DFT results

crystal & symmetry & system & method & result & experiment \\
\hline
ScAl & P4mm & neutral Sc vacancy, Sc-rich & DFT-r2SCAN & energy of formation 0.53 eV & - \\
Mn5Rh4Au4Si & Cmmm & - & DFT-r2SCAN & rigidity modulus 61 GPa; Young's modulus 162 GPa & - \\
wadsleyite (Mg$_2$SiO$_4$) & Imma & - & DFT-HSE06 & calculated lowest direct bandgap 6.66 eV; D$_{calc}$ 3.47 g/cc; energy above the convex hull of competing phases 48 meV/atom & density = 3.47 g/cm³ (β, 298 K); Mg2SiO4 (forsterite, Pnma): band gap = 8.8 eV \\
BaTa$_2$S$_4$ & Pbcm & - & r2SCAN+rVV10 & magnetization M 0.00 μB per atom & - \\
V2Mo3O12 & P21212 & - & r2SCAN+U & magnetization M 0.00 μB per atom & - \\
NaLiSr$_4$Co$_{16}$Al$_{12}$Si$_4$ & P4/mmm & - & DFT-r2SCAN & magnetization M 0.00 μB per atom & - \\
HgSn$_7$S$_8$ & Pmc2$_1$ & (011) facet & r2SCAN+rVV10 & specific surface energy 0.35 J m-2 & - \\
CaSi2B2O8 & P-1 & - & DFT-r2SCAN & energy of the self-trapped hole level above the valence band maximum 2.70 eV; self-trapping energy for holes 0.90 eV & - \\
Ba$_2$Sc$_8$Ir$_5$Cu$_3$ & I4/mmm & (001) facet & DFT-PBEsol & WF 2.33 eV & - \\
Sc3ZrN4 & Pm-3m & - & DFT-r2SCAN & mean atomic volume 11.5 Å^3/atom & - \\
SiS$_2$ & C2/c & - & DFT-r2SCAN & bulk modulus B 18 GPa & - \\
Pd$_2$CuAg & R$\bar{3}$m & (10$\bar{1}$7) facet & r2SCAN+rVV10 & specific surface energy 1.75 J m-2 & - \\
Nb11VB23H & Cm & (134) surface & DFT-r2SCAN & specific surface energy 1.98 J m-2 & - \\
LiLa$_2$FeO$_6$ & I$\bar{4}$2m & - & r2SCAN+U & calculated band gap 0.65 eV & - \\
Ca$_2$IrPd$_7$Al$_2$ & Pmmm & - & DFT-r2SCAN & rigidity modulus 49 GPa; Young's modulus 130 GPa & - \\
ZnIn2SiAs4 & I-4 & - & DFT-r2SCAN & D$_{calc}$ 5.23 g/cc; atomisation energy per atom 3.12 eV/atom & - \\